Simulation summary

amorphous In-Zn oxide (In:Zn = 2:1), O atom (neighbours In at 2.04 Å (which has 4 O), In at 2.11 Å (6 O), In at 2.20 Å (5 O); 2.5 Å from the defect) at interstitial H (charge -1; as H on metal; nearest metals In at 1.8 Å, In at 1.8 Å, In at 3.2 Å, In at 3.5 Å and In at 3.6 Å) | HSE06 on r2SCAN geometries (remark: such values missed their lab check; a learned potential made the glass; usually not the lowest form at this charge; includes a lasting rearrangement of the glass) | ¹⁷O quadrupolar coupling constant C_Q: 5.91 MHz | EFG asymmetry parameter η: 0.73
reaction Hf(CH3O)(MeCp)2N* → Hf(CH3O)(MeCp)2* + N* on Hf/N-terminated HfN(100) | RPBE//rev-vdW-DF2 | ETS − EIS, with the adsorbed reactant as initial state: 2.95 eV
Ga dangling bond back-bonded to three N atoms near the interface of SiO2 on the polar faces of GaN, 0.7 Å into the GaN from interface 1, the Ga face, (0001), of GaN against SiO2, total charge 0, reaction: Ga• + HCl → Ga-Cl + H | RPBE (remark: one path at one site in one model; an end point may not be fully relaxed; not checked against measurements) | reaction energy for infinitely separated reactants and products: 1.44 eV
N2 adsorbed on bare Pt(111), coverage 0.94 per nm², intact | RPBE (remark: the same calculation in r2SCAN+rVV10 missed its lab check) | adsorption energy, negative when adsorption is favourable: 0.11 eV